[HSE06 with spin-orbit coupling] Ge2InSbTe5 [P3m1, No. 156]: theoretical bandgap energy = 0.00 eV
[DFT-r2SCAN] CuNb2 [Fmmm, No. 69]: theoretical bandgap energy = 0.00 eV
[DFT-HSE06] Bi4MoO18Si5 [Pm, No. 6]: theoretical bandgap energy = 3.12 eV
[r2SCAN+rVV10] NiSi3P4 [I-42m]: theoretical bandgap energy = 0.42 eV